DFT results

amorphous MoO3 slab with a surface OH density of 4.1 per nm², modeling the native oxide on molybdenum, reaction [C5H4N]H* + MoO2Cl2 → [C5H4N]MoO2Cl* + HCl at a full inhibitor layer of pyridine (bound by pyridine → C5H4N* + H*; 2.0 per nm²), A = 1.46 nm² per cell; HSE06-D3(BJ)//r²SCAN+rVV10 (remark: not checked against measurements; from a constrained structure, not a true saddle; one patch of a glass that a learned potential made); transition-state energy (relative to the separated reactants): -0.22 eV
amorphous Si3N4, surface groups: 4.3 NH2/nm² + 4.3 NH/nm², reaction [C9H21NO3Si]H* + Hf(NMe2)4 → [C9H21NO3Si]Hf(NMe2)3* + HNMe2 (Hf(NMe2)4 = tetrakis(dimethylamido)hafnium) at a full inhibitor layer of (3-aminopropyl)triethoxysilane (bound by APTES → SiC9H22NO3* + H*; 1.7 per nm²), A = 1.16 nm² per cell; HSE06-D3(BJ)//r²SCAN+rVV10 (remark: not checked against measurements; an unconfirmed saddle; its edge-sharing tetrahedra may be unusually reactive; one patch of a glass that a learned potential made; the reference layer relaxed to a lower form; the slab has a lower form); transition-state energy (relative to the separated reactants): -0.13 eV; activation barrier (from the adsorbed state): 0.72 eV
clean Cu(111), reaction TiI4 → TiI3* + I* at a full inhibitor layer of aniline (bound by aniline → C6H6N* + ½ H2; 5.4 per nm²), less one molecule per cell,, A = 1.48 nm² per cell; optB88-vdW//r²SCAN+rVV10 (remark: not checked against measurements); transition-state energy (relative to the separated reactants): 0.25 eV; activation barrier (from the adsorbed state): 0.90 eV; shift of the transition-state energy by the inhibitor (inhibited less uninhibited surface, each at its best site): 2.30 eV; reaction energy (from the separated reactants to the adsorbed products): -0.44 eV
amorphous HfO2 surface bearing 6.7 OH groups per nm², reaction [C2H4S2]H* + Hf(NMe2)4 → [C2H4S2]Hf(NMe2)3* + HNMe2 (Hf(NMe2)4 = tetrakis(dimethylamido)hafnium) at a full inhibitor layer of 1,2-ethanedithiol (bound by ethanedithiol + OH* → C2H5S2* + H2O; 3.3 per nm²), A = 1.19 nm² per cell; ωB97M-V//r²SCAN+rVV10 (remark: not checked against measurements; one patch of a glass that a learned potential made); transition-state energy (relative to the separated reactants): -0.47 eV; activation barrier (from the adsorbed state): 0.54 eV; reaction energy (from the separated reactants to the adsorbed products): -1.80 eV; reaction energy (from the separated reactants to the separated products): -0.93 eV
clean TiN (100) facet, reaction [C4H9S]* + AlH3(NMe3) → H* + [C4H9S]AlH2(NMe3) (AlH3(NMe3) = trihydrido(trimethylamine)aluminium) at a full inhibitor layer of butanethiol (bound by BuSH → C4H9S* + ½ H2; 5.6 per nm²), A = 1.78 nm² per cell; optB88-vdW//r²SCAN+rVV10 (remark: not checked against measurements; a higher saddle may lie on the way; from a constrained structure, not a true saddle; the reference layer relaxed to a lower form; the top is only an upper limit; the top may be a constrained point on the way into the layer); transition-state energy (relative to the separated reactants): 1.69 eV
clean Ru(0001), reaction [C6H5S]* + HfCp(NMe2)3 → NMe2* + [C6H5S]Hf(C5H5)(NMe2)2* (HfCp(NMe2)3 = (cyclopentadienyl)tris(dimethylamido)hafnium) at a full inhibitor layer of benzenethiol (bound by PhSH → C6H5S* + ½ H2; 1.9 per nm²), A = 1.57 nm² per cell; r²SCAN+rVV10 (remark: not checked against measurements; an unconfirmed saddle); transition-state energy (relative to the separated reactants): 1.19 eV; activation barrier (from the adsorbed state): 2.11 eV
Co native oxide surface model: wurtzite CoO(0001), 5.7 OH/nm², all bridging, reaction O-H* + MoO2Cl2 → O-MoO2Cl* + HCl at a full inhibitor layer of acetylacetone (enol) (bound by Hacac + OH* → C5H7O2* + H2O; 2.8 per nm²), less one molecule per cell,, A = 1.40 nm² per cell; r²SCAN+rVV10 (remark: not checked against measurements; from a constrained structure, not a true saddle; other bonds change too; the true top may be higher); transition-state energy (relative to the separated reactants): -2.09 eV; shift of the transition-state energy by the inhibitor (inhibited less uninhibited surface, each at its best site): -0.45 eV
amorphous SiO2 with 4.1 OH per nm², reaction O-[C3H9Si]* + Si(OH)(OtBu)3 → O-Si(OtBu)3* + [C3H9Si]OH (Si(OH)(OtBu)3 = tris(tert-butoxy)(hydroxy)silane) at a full inhibitor layer of (dimethylamino)trimethylsilane (bound by SiMe3(NMe2) + H* → SiC3H9* + C2H7N; 2.8 per nm²), less one molecule per cell,, 1.45 nm² cell; rev-vdW-DF2//r²SCAN+rVV10 (remark: not checked against measurements; a higher saddle may lie on the way; one patch of a glass that a learned potential made; the slab has a lower form); transition-state energy (relative to the separated reactants): 2.59 eV; activation barrier (from the adsorbed state): 3.46 eV
clean distorted cubic-phase TaN(100), reaction HfCp(NMe2)3 → Hf(C5H5)(NMe2)2* + NMe2* (HfCp(NMe2)3 = (cyclopentadienyl)tris(dimethylamido)hafnium), A = 1.54 nm² per cell; rev-vdW-DF2//r²SCAN+rVV10 (remark: r2SCAN+rVV10 missed its lab check on barriers; a structure isn't fully relaxed; its electronic state is in doubt; the ideal slab's distortion is peculiar to this cell); transition-state energy (relative to the separated reactants): -2.28 eV
Si0.5Ge0.5(100) whose mixed Si-Ge dimers bear OH on Si and H on Ge, on alternating sides of the row, reaction MoO2Cl2 → MoOCl2(H)* + O* (in which the surface's Si-Ge bond parts, with what it took from the surface in brackets) at a full inhibitor layer of (dimethylamino)trimethylsilane (bound by SiMe3(NMe2) + H* → SiC3H9* + C2H7N; 3.3 per nm²), less one molecule per cell,, A = 1.22 nm² per cell; HSE06-D3(BJ)//r²SCAN+rVV10 (remark: not checked against measurements; a structure isn't fully relaxed; from a constrained structure, not a true saddle; one random arrangement of the alloy); transition-state energy (relative to the separated reactants): 0.14 eV; activation barrier (from the adsorbed state): 1.09 eV; shift of the transition-state energy by the inhibitor (inhibited less uninhibited surface, each at its best site): 0.13 eV
bare W(110), reaction AlCl3 → AlCl3* (between the inhibitors) at a full inhibitor layer of butanethiol (bound by BuSH → C4H9S* + ½ H2; 6.1 per nm²), less one molecule per cell,, 1.48 nm² cell; optB88-vdW//r²SCAN+rVV10 (remark: not checked against measurements; the inhibitors move aside, over an unknown barrier; the reference layer relaxed to a lower form; the top may be a constrained point on the way into the layer); transition-state energy (relative to the separated reactants): 0.24 eV; activation barrier (from the adsorbed state): 0.81 eV
clean Pt(111), reaction MoO2Cl2 → MoO2Cl* + Cl* at a full inhibitor layer of pyridine (bound by pyridine → C5H4N* + ½ H2; 4.2 per nm²), A = 1.67 nm² per cell; rev-vdW-DF2//r²SCAN+rVV10 (remark: not checked against measurements; from a constrained structure, not a true saddle; the inhibitors move aside, over an unknown barrier; the top may be a constrained point on the way into the layer); transition-state energy (relative to the separated reactants): 0.11 eV; shift of the transition-state energy by the inhibitor (inhibited less uninhibited surface, each at its best site): 1.20 eV
clean NiAl (110) facet, reaction [C4H9S]* + MoCl5 → Cl* + [C4H9S]MoCl4 at a full inhibitor layer of butanethiol (bound by BuSH → C4H9S* + ½ H2; 6.5 per nm²), A = 0.92 nm² per cell; optB88-vdW//r²SCAN+rVV10 (remark: not checked against measurements; an inhibitor lifts off the surface, over an unknown barrier; from a constrained structure, not a true saddle; includes a rearrangement of the surface; the top is only an upper limit; the top may be a constrained point on the way into the layer); transition-state energy (relative to the separated reactants): 0.94 eV
hydroxylated wurtzite ZnO(0001) (5.6 bridging OH/nm²), reaction Ru(tmm)(CO)3 → Ru(tmm)(CO)2* + CO (Ru(tmm)(CO)3 = tricarbonyl(trimethylenemethane)ruthenium) at a full inhibitor layer of (dimethylamino)trimethylsilane (bound by SiMe3(NMe2) + H* → SiC3H9* + C2H7N; 2.8 per nm²), A = 1.44 nm² per cell; HSE06-D3(BJ)//r²SCAN+rVV10 (remark: not checked against measurements; a structure isn't fully relaxed; from a constrained structure, not a true saddle; the polar slab has an unscreened field); transition-state energy (relative to the separated reactants): 2.96 eV; activation barrier (from the adsorbed state): 3.37 eV; shift of the transition-state energy by the inhibitor (inhibited less uninhibited surface, each at its best site): 2.26 eV
clean Mo(110), reaction [C8H17O3P]H* + MoCl5 → [C8H17O3P]MoCl4* + HCl at a full inhibitor layer of octylphosphonic acid (bound by OctPO3H2 → PC8H18O3* + ½ H2; 5.9 per nm²), less one molecule per cell,, A = 1.54 nm² per cell; optB88-vdW//r²SCAN+rVV10 (remark: not checked against measurements; a higher saddle may lie on the way; from a constrained structure, not a true saddle; the reference layer relaxed to a lower form); transition-state energy (relative to the separated reactants): 0.06 eV
amorphous Al2O3 with 7.2 OH per nm², reaction [C6H6N]* + WOCl4 → Cl* + [C6H6N]WOCl3 at a full inhibitor layer of aniline (bound by aniline + OH* → C6H6N* + H2O; 4.5 per nm²), less one molecule per cell,, 1.11 nm² cell; rev-vdW-DF2//r²SCAN+rVV10 (remark: not checked against measurements; from a constrained structure, not a true saddle; one patch of a glass that a learned potential made; the slab has a lower form); transition-state energy (relative to the separated reactants): 0.44 eV; activation barrier (from the adsorbed state): 1.03 eV
(3 OH + 1 H2O) per 4 top Ga atoms on GaN(0001), reaction O-H* + Hf(NMe2)4 → O-Hf(NMe2)3* + HNMe2 (with further changes of bonds; Hf(NMe2)4 = tetrakis(dimethylamido)hafnium), A = 1.05 nm² per cell; HSE06-D3(BJ)//r²SCAN+rVV10 (remark: r2SCAN+rVV10 missed its lab check on barriers; a lower path may exist; the polar slab has an unscreened field; the slab has a lower form); transition-state energy (relative to the separated reactants): -0.69 eV
amorphous RuO2 film on Ru(0001) bearing 3.8 OH/nm² (model of the native oxide on Ru), reaction O-H* + Mo(NtBu)2(NMe2)2 → O-Mo(NtBu)(NHtBu)(NMe2)2* (Mo(NtBu)2(NMe2)2 = bis(tert-butylimido)bis(dimethylamido)molybdenum), A = 1.57 nm² per cell; rev-vdW-DF2//r²SCAN+rVV10 (remark: r2SCAN+rVV10 missed its lab check on barriers; a structure isn't fully relaxed; its electronic state is in doubt; one patch of a glass that a learned potential made); transition-state energy (relative to the separated reactants): -1.87 eV
hydroxylated m-ZrO2(-111) with 4.5 bridging OH/nm², reaction Ru(acac)2(CO)2 → Ru(acac)2(CO)* + CO (Ru(acac)2(CO)2 = bis(acetylacetonato)dicarbonylruthenium), A = 1.33 nm² per cell; r²SCAN+rVV10 (remark: this method missed its lab check on barriers); transition-state energy (relative to the separated reactants): 0.69 eV